We ran HSE06 with spin-orbit coupling where it matters, at 300 K on Al2SbAs (space group I-42d) and found that its density-of-states mass of the holes in HSE06 is 0.53 mₑ. When TlIn5S6 (space group P21/m) is calculated with HSE06 with spin-orbit coupling where it matters, at 300 K, the density-of-states mass of the holes in HSE06 is 0.70 mₑ. We ran HSE06 with spin-orbit coupling where it matters, at 300 K on Cd1 Ga1 N1 O1 (space group Pca2_1, no. 29) and found that its density-of-states mass of the holes in HSE06 is 1.89 mₑ.